First-principles data

r2SCAN predicts that V₄MnB₂P (space group I4/mcm) has a maximum atomic magnetic moment μ_max of 1.88 μB, a magnetization of 0.00 T, an absolute spin polarisation at the Fermi level of 0.0 % and an energy of the lowest non-ferromagnetic order relative to the ferromagnetic state of -46.4 meV per magnetic atom. r2SCAN predicts that Eu₃V₂O₇ (space group I4/mmm) has a ρ of 7.58 g/cm^3 and an energy of cohesion of 6.09 eV/atom. r²SCAN+D4 predicts that ZrNBr (space group Pmmn) has a ρ of 4.69 g/cm^3 and a formation energy with respect to competing phases of 33 meV atom⁻¹. PBE gives CuB₆S₃ (space group C2/m) an E_f of -0.17 eV/atom. r2SCAN gives TlTi₂F₇ (space group I4/mmm) a maximum atomic magnetic moment μ_max of 0.64 μB, a magnetization of 0.00 T and an energy of the lowest non-ferromagnetic order relative to the ferromagnetic state of -20 meV per magnetic atom. PBEsol+DMFT at 600 K with U = 6.8 eV gives tetragonal MnV₂O₄ (space group I4₁/a) (u: 6.8, double counting: following, kelvin: 600) a DMFT magnetic-ion character of the band-edge states (lesser of the two edge values, 0 if there is no gap or a broad band defines it) of 82 %. r2SCAN predicts that SrAlNbO₅ (space group C2/c) has an E_f of -3.22 eV/atom. r2SCAN gives NaAg4As2 (space group R-3m) an atomic volume of 20.1 A^3/atom. r2SCAN gives KCu2P4 (space group I4/mmm) an E_f of -0.33 eV/atom. r²SCAN+rVV10 gives Na2WTcO6 (space group P21/c) a maximum atomic magnetic moment μ_max of 1.12 μB, a magnetization of 0.00 T, an absolute spin polarisation at the Fermi level of 0.0 % and an energy of the lowest non-ferromagnetic order relative to the ferromagnetic state of -233 meV per magnetic atom. r²SCAN+rVV10 predicts that TlFeO2 (space group R-3c) has a maximum atomic magnetic moment μ_max of 3.48 μB, a magnetization of 0.00 T and an energy of the lowest non-ferromagnetic order relative to the ferromagnetic state of -451.3 meV per magnetic atom. r2SCAN predicts that MgAuAl (space group Pnma) has a magnetic moment per atom of 0.00 μB/atom. PBE predicts that HfBe₅ (space group P6/mmm) has a bulk modulus B_0 of 131 GPa. r2SCAN predicts that PaMnSi2 (space group P21/m) has a magnetic moment per atom of 0.00 μB/atom. r2SCAN predicts that MgIr₂Se₄ (space group Fd3̄m) has a magnetic moment per atom of 0.00 μB/atom. r2SCAN gives Pt₂CuZn (space group P4/mmm) an atomic volume of 13.7 A^3/atom.